First-principles data

Task: estimate the r2SCAN+rVV10 with HSE06 band edges result for ML PtTe2 in contact with Ru (0001) (remark: this method failed a lab check: a barrier's change between two contacts, against spectra).
Answer: n-type Schottky barrier height 1.03 eV and p-type Schottky barrier height -0.375 eV

Task: estimate the r2SCAN+rVV10 with HSE06 band edges result for α-V2C (110) deposited on cubic SrS (100) (remark: this method failed a lab check: a barrier's change between two metals on one substrate).
Answer: n-type Schottky barrier height 0.605 eV and p-type Schottky barrier height 2.81 eV